monoclinic HfO2 (space group P2_1/c), hafnium-site niobium, charge -1, spin 1, about C1 symmetry, nucleus: Hf with 7 O at 2.06 to 2.25 Å, 3.38 Å from the atom with the most spin by PBEsol on HSE06 geometries -> integrated spin magnetization in the atom's Voronoi volume 0.025 electrons
diamond cubic Si (space group Fd-3m), interstitial Cd, charge +1, spin 1/2, about Td symmetry, nucleus: Si with 4 Si at 2.35 to 2.36 Å, 4.72 Å from the atom with the most spin, mean of 4 alike by hybrid DFT (HSE06) (remark: this charge is never the stable one; probably depends on the cell's size) -> integrated spin magnetization in the atom's Voronoi volume 0.003 electrons, local s-channel spin population (PAW-sphere projection) 0.002 electrons
4H-CSi (space group P6_3mc), silicon-site boron, 4H polytype, charge 0, spin 1/2, on the hexagonal site of Si, about Cs symmetry, nucleus: C with 3 Si at 1.86 Å, with the most spin by r²SCAN on HSE06 geometries -> integrated spin magnetization in the atom's Voronoi volume 0.555 electrons
β-N4Si3 (space group P6_3/m), silicon-site phosphorus, charge 0, spin 1/2, about C1 symmetry, nucleus: Si with 4 N at 1.72 to 1.74 Å, 3.13 Å from the atom with the most spin by hybrid DFT (HSE06) (remark: this charge is never the stable one) -> integrated spin magnetization in the atom's Voronoi volume 0.029 electrons, local s-channel spin population (PAW-sphere projection) 0.010 electrons, p contribution to the site's PAW-sphere spin magnetisation 0.014 electrons, d-projected spin magnetization within the atom's PAW sphere 0.002 electrons